Simulation summary

bare NiAl(110), surface Al atom (bonded to 6 Ni and 4 Al, and to Cl of the adsorbate; level with the adsorbate-free surface's top heavy atom) beside adsorbed atomic Cl, coverage 1.08 per nm²; r²SCAN+rVV10; minimum Al–Ni bond length 2.41 Å; longest Al–Ni bond 2.61 Å; min. Al-Al bond distance 2.84 Å; largest bonded Al–Al distance 3.00 Å; surface–adsorbate Al–Cl bond length 2.31 Å